{"compound": "monoclinic TaSnSe4", "space_group": "C2/m", "system": "sheet, number of layers: 1", "method": "vdW-DF-C09", "remark": "doubtful", "work function [eV]": 5.4}
{"compound": "CaHg", "system": "(110) film, about 10 Å thick, with Zn for the outermost Hg", "method": "DFT (LDA)", "remark": "doubtful: the run may have ended in a false, metastable or unconverged electronic or spin state", "work function [eV]": 3.2}